First-principles data

compound, space group, method, hole conductivity effective mass (directional harmonic mean) [m0]
CdSe2Te2Zn3, Pmm2, TASK, 0.337